TiIr3O8 (Cmmm) (+1% uniaxial strain along [001]) was studied in DFT (PBEsol), where its length of lattice vector a equals 6.364 angstrom, its cell length b equals 6.393 angstrom, its lattice parameter c equals 6.271 angstrom, its mass density equals 9.797 g cm⁻³, its mean distance to the closest neighbouring atom equals 1.961 angstrom and its minimum first-shell coordination distance d_min of Ti equals 1.959 angstrom.

Within PBE+U, Ni3In2VO8 (R-3m) is found to have a length of lattice vector a of 6.133 angstrom and a lattice parameter c of 15.12 angstrom.

In experiments on unstrained CuSe (klockmannite, P63/mmc), the density is 6.12 g/cm³ (from lattice constants, X-ray). Within DFT (r2SCAN), CuSe (Cmcm) (+0.75% uniaxial strain along [001]) is found to have a length of lattice vector a of 3.925 angstrom, a cell length b of 7.001 angstrom, a lattice parameter c of 17.27 angstrom, a mass density of 5.983 g cm⁻³, a mean distance to the closest neighbouring atom of 2.357 angstrom and a minimum first-shell coordination distance d_min of Cu of 2.285 angstrom.

Within PBE+U, BaCo4InO7 (Cmc21) is found to have a length of lattice vector a of 6.326 angstrom, a cell length b of 10.79 angstrom and a lattice parameter c of 10.28 angstrom.

When FePt3 (isoferroplatinum, Pm-3m) is measured, the density is 18.42 g/cm³ (calculated from X-ray cell). FePt3 (P4/mmm) was studied in DFT (PBEsol), where its length of lattice vector a equals 3.874 angstrom, its lattice parameter c equals 3.826 angstrom, its mass density equals 18.54 g cm⁻³ and its mean distance to the closest neighbouring atom equals 2.723 angstrom.

When unstrained Ga2S3 (Cc) is measured, the density is 3.7 g/cm³. Within DFT (PBE), Ga2S3 (R-3c) (+3.6% biaxial strain in the (0001) plane) is found to have a length of lattice vector a of 6.432 angstrom, a lattice parameter c of 16.45 angstrom, a mass density of 3.984 g cm⁻³, a mean distance to the closest neighbouring atom of 2.471 angstrom, a minimum first-shell coordination distance d_min of Ga of 2.471 angstrom and a maximum first-shell bond length around gallium of 2.597 angstrom.

CuGa5Se8 (P-42m) was studied in DFT (PBEsol), where its length of lattice vector a equals 5.445 angstrom, its lattice parameter c equals 11.06 angstrom, its mass density equals 5.285 g cm⁻³, its mean distance to the closest neighbouring atom equals 2.415 angstrom, its minimum first-shell coordination distance d_min of Se equals 2.395 angstrom and its maximum first-shell bond length around selenium equals 2.486 angstrom.

Within DFT (LDA), HfTi3O8 (P2/m) (-1.5% biaxial strain in the (100) plane) is found to have a length of lattice vector a of 4.691 angstrom, a cell length b of 2.954 angstrom, a lattice parameter c of 9.074 angstrom, a mass density of 5.944 g cm⁻³, a mean distance to the closest neighbouring atom of 1.946 angstrom and a minimum first-shell coordination distance d_min of O of 1.935 angstrom.

In the lab, CaCO3 (calcite, R-3c) at ambient pressure shows a = 4.994, c = 17.08 Å and a density of 2.72 g/cm³. CaCO3 (R-3c) (at 5 GPa) was studied in DFT (PBEsol), where its length of lattice vector a equals 4.966 angstrom, its lattice parameter c equals 16.18 angstrom, its mass density equals 2.886 g cm⁻³, its mean distance to the closest neighbouring atom equals 1.492 angstrom and its average distance from the Ca site to its 6 nearest neighbors equals 2.301 angstrom.

Within DFT (r2SCAN), Bi2ScAlO6 (P4/mmm) (at 8 GPa) is found to have a length of lattice vector a of 3.881 angstrom, a lattice parameter c of 7.623 angstrom, a mass density of 8.475 g cm⁻³, a mean distance to the closest neighbouring atom of 2.039 angstrom, a minimum first-shell coordination distance d_min of Bi of 2.674 angstrom and a maximum first-shell bond length around bismuth of 2.766 angstrom.

Sn2Ge3SiN8 (Cm) was studied in DFT (PBEsol), where its length of lattice vector a equals 10.29 angstrom, its cell length b equals 5.942 angstrom, its lattice parameter c equals 6.001 angstrom, its mass density equals 6.564 g cm⁻³, its mean distance to the closest neighbouring atom equals 1.946 angstrom and its conventional-cell β equals 124.8 degrees.

Within DFT (r2SCAN), KGaSe2 (I-42d) (+1.6% biaxial strain in the (001) plane) is found to have a length of lattice vector a of 7.392 angstrom, a lattice parameter c of 8.518 angstrom, a mass density of 3.807 g cm⁻³, a mean distance to the closest neighbouring atom of 2.649 angstrom, a minimum first-shell coordination distance d_min of Ga of 2.426 angstrom and a maximum first-shell bond length around gallium of 2.426 angstrom.